[LDA] RuY₂Ca, film, in (110) orientation,, thickness ≈ 10 Å, indices referred to the ordered cell: density of states within about 0.2 eV of the Fermi level = 0.985 states/eV per atom
[r2SCAN+D4] Cu₂Ag₃ in I4/mmm: density of states within about 0.2 eV of the Fermi level = 0.274 states/eV per atom
[MS-B86bl] Sn₂InAg in P4/mmm, (110) face, 11.7 Å thick: density of states within about 0.2 eV of the Fermi level = 0.461 states/eV per atom
[LDA] Sn₂InAu in R3m, (112̄0) face, 8.7 Å thick (remark: doubtful): density of states within about 0.2 eV of the Fermi level = 0.382 states/eV per atom
[r2SCAN+rVV10] Al₆Ni₅Pt in Cmmm, (010) face, 12.3 Å thick: density of states within about 0.2 eV of the Fermi level = 0.433 states/eV per atom
[r2SCAN+D3(BJ)-ATM+SOC] AgLa₂Sr in P4mm, (110) face, 5.3 Å thick: density of states within about 0.2 eV of the Fermi level = 1.041 states/eV per atom
[GGA-PBEsol] Y3Co2 in P-3m1, (10-11) surface, 9.8 Å film: density of states within about 0.2 eV of the Fermi level = 0.775 states/eV per atom
[r²SCAN] Sc3ZnAl2 in P4/mmm, (101) surface, 12.5 Å film: density of states within about 0.2 eV of the Fermi level = 0.742 states/eV per atom
[r2SCAN+D3(BJ)] Zr₈NO₂ in P3̄m1, (101̄0) face, 17.5 Å thick: density of states within about 0.2 eV of the Fermi level = 0.755 states/eV per atom
[HSE] Sc2AlSi2 in P4/mbm, (100) surface, 19.6 Å film: density of states within about 0.2 eV of the Fermi level = 0.340 states/eV per atom
[HSE06+D3(BJ)] Hf2NbSnS8 in P2/m, sheet, 1 layer: density of states within about 0.2 eV of the Fermi level = 0.178 states/eV per atom
[GGA-PBEsol] TiTa6Nb2 in P-3m1: density of states within about 0.2 eV of the Fermi level = 1.389 states/eV per atom
[r2SCAN+SOC] In₃Se₄ in C2/m, (110) face, 11.4 Å thick: density of states within about 0.2 eV of the Fermi level = 0.237 states/eV per atom
[optPBE-vdW] InCu₄Pd₇ in P1̄, (001) face, 13.2 Å thick: density of states within about 0.2 eV of the Fermi level = 0.469 states/eV per atom
[r2SCAN+rVV10] Ir₅Ta in Cmmm: density of states within about 0.2 eV of the Fermi level = 0.555 states/eV per atom
[MS-PBEl] Ta5Ru in P4/mmm, (110) surface, 6.8 Å film: density of states within about 0.2 eV of the Fermi level = 1.255 states/eV per atom
[GGA-PBEsol] Al₃Fe₄Mn in P4/mmm, (110) face, 7.9 Å thick: density of states within about 0.2 eV of the Fermi level = 1.079 states/eV per atom, spin polarisation near the Fermi level = -13.55 %, largest spin moment on one atom = 2.088 μB
[GGA-PBEsol] NiRu₃Mo₂ in P6̄m2: density of states within about 0.2 eV of the Fermi level = 1.153 states/eV per atom, spin polarisation near the Fermi level = -5.73 %, shear modulus (Hill average) = 118.1 GPa, Young's modulus (Hill average) = 311.3 GPa, elastic constant C11 = 439.2 GPa, elastic constant C12 = 220.9 GPa
[r²SCAN] ScYSe₂ in P3̄m1, (112̄0) face, 9.5 Å thick: density of states within about 0.2 eV of the Fermi level = 0.729 states/eV per atom
[HSE] Ni3GeSe4 in I-42m, (100) surface, 10.7 Å film: density of states within about 0.2 eV of the Fermi level = 0.422 states/eV per atom
[BEEF-vdW] In₃PtSc₄ in P4/mmm, (110) face, 9.1 Å thick (remark: doubtful): density of states within about 0.2 eV of the Fermi level = 0.753 states/eV per atom
[GGA-PBEsol] Co₃Rh in P6₃/mmc, (0001) face, 4.1 Å thick: density of states within about 0.2 eV of the Fermi level = 0.896 states/eV per atom, largest spin moment on one atom = 1.894 μB
[LDA] RhMg₂Ca₈ in C2/m, (001) face, 20.1 Å thick: density of states within about 0.2 eV of the Fermi level = 0.879 states/eV per atom
[GAM] Ga₃Ba₂Si in P6̄m2, (112̄0) face, 6.5 Å thick: density of states within about 0.2 eV of the Fermi level = 0.753 states/eV per atom
[r²SCAN] Sn₄Au₃, film, in (100) orientation,, thickness t ≈ 8 Å (ordered-cell indices), In substitution at the outermost Sn sites: density of states within about 0.2 eV of the Fermi level = 0.408 states/eV per atom
[vdW-DF2] Rh₃Ir₄ in I4/mmm, (101) face, 8.0 Å thick: density of states within about 0.2 eV of the Fermi level = 1.431 states/eV per atom
[HSE] NiCo in R3̄m, (101̄1) face, 8.5 Å thick: density of states within about 0.2 eV of the Fermi level = 0.271 states/eV per atom, spin polarisation near the Fermi level = -16.69 %, largest spin moment on one atom = 2.187 μB
[r²SCAN] Mn₂LaGeSi in I4mm, (100) face, 8.0 Å thick: density of states within about 0.2 eV of the Fermi level = 0.621 states/eV per atom, spin polarisation near the Fermi level = -21.29 %, largest spin moment on one atom = 4.149 μB
[r2SCAN+rVV10] Si₂C in I4̄m2, (100) face, 6.5 Å thick: density of states within about 0.2 eV of the Fermi level = 0.130 states/eV per atom
[TM] PbAgLa, film, in (112̄0) orientation,, thickness ≈ 7 Å: density of states within about 0.2 eV of the Fermi level = 0.809 states/eV per atom
[r2SCAN+SOC] MoTa in P4mm, (110) face, 6.8 Å thick: density of states within about 0.2 eV of the Fermi level = 1.074 states/eV per atom
[r2SCAN-L] HfNiAs₂ in P4/nmm: density of states within about 0.2 eV of the Fermi level = 0.518 states/eV per atom